DFT results

According to r²SCAN, Ca2Pd2Sb (C2/c) has a colour parameter L* of 74, a redness (a*) of 2, a CIE b* of 1 and a chroma in the CIE L*a*b* colour space of 2.